GeI3 (R-3), at 4 gigapascals by r²SCAN+D3(BJ) => atomic volume 34 A^3/atom
MoSiGe (P3212), biaxially strained by +1.5% in the (11-20) plane, cell otherwise fixed by HSE06 => calculated Eg^dir 0.940 eV
LuBa2O3F (P4/nmm) by PBEsol => formation energy -3.2 eV atom⁻¹
Mn2Ge (P63/mmc), under biaxial strain of +2.25% in the (0001) plane by PBEsol => net magnetic moment μ 1.4 Bohr magnetons per atom
SrCa3Au4 (P3m1) by PET-OMAD-S (machine-learned potential) => K0 32 GPa
Pb2SnSSe2 (Imm2) by PBEsol (remark: without LO-TO splitting) => highest-frequency Γ mode without LO–TO splitting 174 1/cm
MnFe2Pt2Co (P4/mmm) by r2SCAN => atomic volume 13 A^3/atom
CdBa2Sb2 (Cmc21) by HSE06 => lattice constant a 4.905 angstrom, unit-cell parameter b 18.41 angstrom, cell parameter along the c axis 8.497 angstrom, theoretical density 5.460 g/cc, mean nearest-neighbor separation 3.147 angstrom